First-principles data

ωB97M-V/SMD//B3LYP-D4 predicts that the second intermediate in the aqueous cleavage of the Ge-N bond of GeF3-NHGe(OH)3 (a cluster model of the oxidised surface of a nitride of Ge) by OH⁻ (3 further explicit waters, etchant at 1 mol/L, associative path; at this point: adduct) has a Ge-N WBO (bond to leaving group) of 0.77, a central Ge atomic charge (IAO) of 1.81 e, a leaving-nitrogen IAO charge of -1.08 e and a WBI(Ge–O, new bond) of 0.72.

ωB97M-V/SMD//B3LYP-D4 gives the wet-etch step in which aqueous F⁻ breaks the Si-Ge bond of the SiGe cluster model SiH2(GeH3)-GeH3 (associative pathway, 4 additional explicit waters, etchant concentration 1 mol/L) (remark: this method missed its lab check; ωB97M-V's barriers for Ge and SiGe are far above those from measured etch rates) a largest free energy barrier at 25 °C measured from the reactants or any preceding minimum of 78.1 kJ/mol, a log10 of the Eyring rate constant per bond (s⁻¹) at 25 °C and 1 M etchant of -0.9 and a common logarithm of the per-bond second-order rate constant k2 in L mol⁻¹ s⁻¹ (Eyring theory, 25 °C, infinite dilution) of -0.9.

DFT-HSE06 gives a lithium-for-aluminum substitution in alpha-aluminum oxide (charge -1, spin 1/2, about C1 symmetry, nucleus: Al with 6 O at 1.86 to 1.95 Å, 1.92 Å from the atom with the most spin) (remark: the isotropic part lacks core polarization) an aluminum-27 A-tensor principal value closest to zero of -14.9 MHz, an intermediate-magnitude principal component of A(²⁷Al) of -17.9 MHz and an aluminum-27 A-tensor principal value with the largest magnitude of -18.1 MHz.

RPBE on r2SCAN+rVV10 geometries predicts that Cs (single atom) / free-standing pristine 1L GaSe (remark: the same calculation in r2SCAN+rVV10 missed its lab check; may not be converged) has an ETS (through-sheet penetration, free atom = 0) of 3.58 eV.

rev-vdW-DF2 predicts that atomic O on the N-terminated ε-TaN(10-11) surface (weakest-bound O at 9.5 atoms/nm² (8/cell), most stable site, others still adsorbed) (remark: the layer reconstructs the surface, and other reconstructions may be lower; metastable, as a structure with a displaced host atom lies lower) has a height h of O above the top atoms of the bare surface of 0.56 angstrom, an O–Ta NN distance of 1.90 angstrom, a minimum separation between this O and the remaining O adatoms of 2.64 angstrom and a Bader charge on O of -1.06 e.

BEEF-vdW on rev-vdW-DF2 geometries gives an ordered monolayer of the phosphonic acid C8H19O3P (R-PO(OH)2 → RPO3H* + ½ H2, R = octyl) on adsorbate-free RuAl(110) (remark: not checked against measurements; r2SCAN+rVV10's magnetism here may be an artefact; a small difference, which magnifies errors) a differential reaction energy per molecule from 3.19 to 3.99 molecules/nm² (negative = favorable) of -1.1 eV.

binary-encounter-Bethe (BEB) theory on G0W0 levels//ωB97X-D3(BJ) gives gaseous NbO(OMe)2 (name: dimethoxooxoniobium) (remark: not checked against measurements) a total electron-impact ionization cross section at 50 eV of 14.9 Å², a total electron-impact ionization cross section at 70 eV of 16.1 Å², a total electron-impact ionization cross section at 100 eV of 16.1 Å², a total electron-impact ionization cross section at 200 eV of 13.2 Å², a total electron-impact ionization cross section at 500 eV of 8.02 Å² and a total electron-impact ionization cross section at 1000 eV of 4.92 Å².

DFT-r2SCAN predicts that an O atom (bonded to 3 Ga; 2.80 Å from the defect) at an O vacancy holding one H (charge +1; as H on metal; the missing O was bonded to 1 Ga and 3 Zn; nearest metals Ga at 1.9 Å, Zn at 2.1 Å, Zn at 2.7 Å, Ga at 2.8 Å and Zn at 3.1 Å) in amorphous Ga-Zn oxide (Ga:Zn = 1:1) (remark: not checked against measurements; a learned potential made the glass; without the cell's charged background, about 0.2 eV higher per unit of positive charge; with the core hole its sign may differ) has an O 1s XPS binding energy shift (initial-state approximation) referenced to the mean of all O sites in the defect-free film of 0.73 eV and an O 1s BE shift (initial state only, same atom, defective minus pristine) of 0.05 eV.

PBEsol ΔSCF on r2SCAN+rVV10 geometries predicts that an O atom (in C12H10Co2O6; bonded to C; one of 5 alike) of reacted dicobalt hexacarbonyl tert-butylacetylene (rearranged) on hydroxylated monoclinic ZrO2(-111), with 4.5 bridging OH per nm² (coverage 0.75 per nm²) (remark: its lab check passed, but had no case like this; other products may be lower; less sure, as electrons probably drifted into a level that the hole pulls down) has an EB(O 1s) (adsorbate-free surface E_vac = 0, calibrated to one experimental line) of 538.73 eV and a ΔBE(O 1s) vs. the substrate peak of 3.90 eV.

RPBE//rev-vdW-DF2 predicts that the splitting of adsorbed SiClF3 into adsorbed SiF3 and one chlorine adatom on the silicon-terminated (210) face of HfSi (axis lengths b < c < a) (remark: not checked against measurements) has a ΔEr (each adsorbed species calculated separately) of -1.13 eV.

DFT-HSE06 gives the complex formed by a phosphorus-for-silicon substitution and a phosphorus-for-silicon substitution in sinoite (disilicon dinitride oxide) (charge -1, spin 1/2, about C1 symmetry, nucleus: Si with 1 O at 1.63 Å and 3 N at 1.70 to 1.74 Å, 3.8 Å from the atom with the most spin) (remark: this charge is never the stable one) an integrated spin magnetization in the atom's Voronoi volume of 0.001 electrons and a Np↑ − Np↓ in the atom's PAW sphere of 0.001 electrons.

DFT-r2SCAN gives SiO2 in P41212 (α-cristobalite structure, in tension along [001], other stresses relaxed) a volume change at 1% tensile strain of 1.3 % and a volume change at 2.5% tensile strain of 3.2 %.

DFT (LDA) gives ZrO2:Nd (Pca2₁, 6.25% cation-site substitution, 1.56% of O sites vacant for charge balance) (0% biaxial strain relative to the polar phase's (001) plane, lowest-energy orientation for this phase, one Zr30Nd2O63 SQS cell) (remark: not checked against measurements) an energy relative to the polar o-phase (Pca2_1) film of 0.0 meV per formula unit.

DFT-HSE06 predicts that a vanadium-for-gallium substitution in IGZO (InGaZnO4) in P2/m (Ga and Zn ordered in rows, charge 0, spin 1, about Cs symmetry, nucleus: O with 1 Ga at 1.88 Å, 1 V at 1.93 Å and 1 Zn at 2.00 Å, 1.93 Å from the atom with the most spin, mean of 2 alike) has a Np↑ − Np↓ in the atom's PAW sphere of 0.002 electrons.

DFT-HSE06 gives a phosphorus-for-aluminum substitution in ordered AlSb0.5As0.5 in P-4m2 (chemically ordered alloy) a nearest-neighbour P–As distance, charge state +2 of 2.42 angstrom, a Δr(P) from the lattice site, q = +2 of 0.02 angstrom, a nearest-neighbour P–As distance, charge state +1 of 2.53 angstrom, a Δr(P) from the lattice site, q = +1 of 0.03 angstrom, a nearest-neighbour P–Sb distance, charge state 0 of 2.59 angstrom and a Δr(P) from the lattice site, q = 0 of 0.09 angstrom.

DFT-r2SCAN predicts that Ag on Ga's site in zinc-blende GaP in F-43m (charge -2, atom: P with 3 Ga at 2.30 to 2.31 Å and 1 Ag at 2.43 Å, 2.4 Å from the defect) has a net Bader charge on P in the ground state of -0.72 e and a Bader charge difference Δq of P (defective minus pristine crystal) of 0.08 e.

DFT-r2SCAN predicts that an O atom (bonded to 2 In and 2 Ga; 2.45 Å from the defect) at an O vacancy holding two H (charge +2; as one H on metal and a hydroxyl; the missing O was bonded to 2 In and 2 Ga; nearest metals Ga at 1.9 Å, Ga at 2.4 Å, In at 2.5 Å, In at 3.0 Å and In at 3.4 Å) in amorphous In-Ga-Zn oxide (In:Ga:Zn = 2:3:1) (remark: not checked against measurements; a learned potential made the glass; without the cell's charged background, about 0.2 eV higher per unit of positive charge; with the core hole its sign may differ) has an O 1s XPS binding energy shift (initial-state approximation) referenced to the mean of all O sites in the defect-free film of 0.69 eV and an O 1s BE shift (initial state only, same atom, defective minus pristine) of 0.23 eV.

DFT-r2SCAN predicts that a Zn vacancy with added 2 H near the interface of amorphous Al2O3 on ZnO(11-20) (2.3 Å into the ZnO from interface 1) (remark: one site in one model; shallow levels aren't counted) has a q (E_VBM ≤ EF ≤ E_CBM, ZnO) of 0.00 e.

DD-RSH-CAM gives a barium-for-boron substitution in cubic boron arsenide (remark: this method missed its lab check on levels) an emission bandwidth at 300 K for hole capture by a center of charge -1 of 0.24 eV.

DFT-r2SCAN gives the complex formed by a calcium-for-yttrium substitution and a hydrogen interstitial defect in cubic yttria in Ia-3 (charge state 0, C1 symmetry) a hydrogen–oxygen bond distance in the defect center of 0.982 angstrom, a H···O distance from the defect H atom to the nearest acceptor it points toward of 2.004 angstrom and a net integrated spin magnetization of 0 μB.

DD-PBE0 on HSE06 geometries predicts that Ir on Si's site in β-Si3N4 in P63/m (charge -2, spin 1/2, about C1 symmetry, nucleus: N with 2 Si at 1.64 Å and 1 Ir at 2.14 Å, 2.14 Å from the atom with the most spin) (remark: the ground state is unsure) has an isotropic part of the nitrogen-14 hyperfine tensor of 32.4 MHz, a dipolar hyperfine coupling T of ¹⁴N (A∥ = A_iso + 2T) of 5.11 MHz, an e²Qq/h (¹⁴N) of -1.53 MHz and an integrated spin magnetization in the atom's Voronoi volume of 0.105 electrons.

DFT-r2SCAN predicts that an added Pt atom in a-Ta4N5 (optimized from starting points in the largest free-volume pockets, avg. over sites) (remark: this method missed its lab check; a learned potential made the glass; other atoms move most in some hops; an estimate, as the glass settled further at some sites; some hops end in hardly any well; single hops understate the barrier to diffusion) has a saddle-point energy of the lowest-barrier hop relative to bulk Pt of 1.97 eV.

DFT-PBEsol predicts that rock salt Al0.75Sc0.25N with Zn on 2.08% of the cation sites and Zr on 2.08% of the cation sites (stress-free, one quasi-random Al34Sc12ZrZnN48 cell) (remark: the same calculation in r2SCAN+rVV10 missed its lab check) has an energy referenced to the wurtzite polymorph of 83.2 meV per formula unit.

optB88-vdW//rev-vdW-DF2 predicts that the step H2* + Cl* → HCl* + H* on Al/Co-terminated CoAl(110) at a pre-existing Cl coverage of 7.7 per nm² (simulation cell of 0.91 nm² in the surface plane) (remark: the same calculation in rev-vdW-DF2 missed its lab check on clean surfaces' barriers; DFT didn't follow the whole path; the clean surface's value is doubtful; it binds differently on the clean surface) has a ΔETS relative to the clean surface (gas-phase reference for both) of -0.01 eV.

DD-r2SCAN predicts that Lu on Hf's site next to interstitial Li in monoclinic HfO2 in P21/c (in its lowest form at each charge) (remark: the supercell may bias an open shell's anisotropy; not checked against measurements) has a sensitivity of the defect formation energy to biaxial tensile strain in the (001) plane, charge state +1, electron chemical potential at the VBM of -157 meV/% and a strain sensitivity of the charged-state formation energy at the VBM, q = +1, uniaxial tensile stress along [100], signed per unit tensile strain of -61 meV/%.

PBEsol + Landauer transport gives substitutional Ti on the Al sublattice at the Σ11 (113)[1-10] symmetric tilt boundary in L12 Al3Sc (0.9 solute atoms/nm²) (remark: the same calculation in r2SCAN missed its lab check on pure metals' clean boundaries; the functionals differ widely on the added resistance; what a magnetic solute adds depends strongly on the functional; the functionals differ on the solute's moment; may not be converged) a spin-up areal resistance of 3.21 fΩ m² and a RA of the spin-down channel alone of 3.58 fΩ m².

G0W0@ωB97X-D3(BJ)//ωB97X-D3(BJ) predicts that gaseous MoOCl2 (name: dichlorooxomolybdenum) (remark: not checked against measurements) has an EB of occupied level 7 (numbered from the HOMO, degenerate levels grouped) of 13.2 eV, an EB of occupied level 8 (numbered from the HOMO, degenerate levels grouped) of 13.8 eV, an EB of occupied level 9 (numbered from the HOMO, degenerate levels grouped) of 14.1 eV, an EB of occupied level 10 (numbered from the HOMO, degenerate levels grouped) of 14.6 eV, an EB of occupied level 11 (numbered from the HOMO, degenerate levels grouped) of 14.9 eV and an EB of occupied level 12 (numbered from the HOMO, degenerate levels grouped) of 15.0 eV.

DFT-HSE06 gives Pt on Si's site next to Te on Si's site in diamond cubic Si in Fd-3m (in its lowest form at each charge) a shift of the defect formation energy on -1.5% hydrostatic volume change, q = +1, Fermi level pinned at the valence band maximum of 104 meV, a shift of the defect formation energy on +1.5% hydrostatic volume change, q = +1, Fermi level pinned at the valence band maximum of -102 meV, a strain-induced change in formation energy of the defect in charge state +1 with the Fermi level at the valence band maximum, most favourable orientation, (001) biaxial strain of -2% of 129 meV, a strain-induced change in formation energy of the defect in charge state +1 with the Fermi level at the valence band maximum, most favourable orientation, (001) biaxial strain of +2% of -145 meV, a change in defect formation energy at -1% strain under uniaxial stress along [110] for charge state +1, most favorable orientation, Fermi level at the VBM of 20 meV and a change in defect formation energy at +1% strain under uniaxial stress along [110] for charge state +1, most favorable orientation, Fermi level at the VBM of -53 meV.

r2SCAN on r2SCAN+rVV10 geometries predicts that a freestanding (001)-oriented monoclinic HfO2 (P21/c) thin film with a thickness of 6 cation layers (2×1 cell, bare, Ta–N codoped (1 Ta for Hf, 1 N for O) per 53 Å² cell, dopants in the outermost cation layer) (remark: the same calculation in r2SCAN+rVV10 missed its lab check) has a segregation energy relative to the film centre, negative if favourable of -0.656 eV per Ta.

r2SCAN molecular dynamics predicts that one impact of a neutral 25 eV H atom on adsorbate-free MgO(100) (incident along the normal, aimed at a point 0.1 Å from the highest Mg atom, on a line that passes 0.10 Å from Mg at the top and 0.09 Å from O 2.1 Å below the top, slab at 0 K, depths below the host's highest atom, negative above it) (remark: the pseudopotentials make the closest collision's repulsion too high; one trajectory, not a mean) has an instantaneous penetration depth of the projectile at 0.1 fs of -3.31 angstrom, an instantaneous penetration depth of the projectile at 1 fs of -2.68 angstrom, an instantaneous penetration depth of the projectile at 1.9 fs of -2.05 angstrom, an instantaneous penetration depth of the projectile at 2.9 fs of -1.42 angstrom, an instantaneous penetration depth of the projectile at 3.9 fs of -0.80 angstrom and an instantaneous penetration depth of the projectile at 4.4 fs of -0.61 angstrom.

LAK ΔSCF on r2SCAN geometries predicts that a metal with a share of the trapped electrons at interstitial H (charge -1; with two electrons trapped on metals) in a-In–Ga–Zn–O with cation ratio In:Ga:Zn = 3:1:2 (remark: not checked against measurements; a learned potential made the glass; most sites may ionize in a larger cell; some sites include a lasting rearrangement of the glass; most sites are probably less stable than at charge +1) has a 1σ scatter in ΔEB(Ga 2p) over 7 sites where the atom is Ga of 0.28 eV.

DFT-r2SCAN gives Si (Fd-3m) with S on 3.12% of the Si sites (1.5×10²¹ cm⁻³) (periodic array of neutral dopants, at the undoped r2SCAN lattice, site symmetry -43m) (remark: not checked against measurements) a mean nearest-neighbour distance of sulfur of 2.458 angstrom, a displacement of the S atom from its ideal lattice site of 0.00 angstrom and an average nearest-neighbor distance of the replaced atom in the undoped crystal of 2.357 angstrom.